Calculated properties

interstitial O at the asymmetric 35.4° grain boundary (1 -4 1)/(-11 -4 5) (Σ27) in fcc Ir, site ranked 2 of 123 from the most stable by a learned potential, 1.06 solute atoms per nm² | RPBE (remark: not checked against measurements; the solute changed the boundary's structure) | segregation energy from its most stable site in bulk Ir (negative if bound): -2.34 eV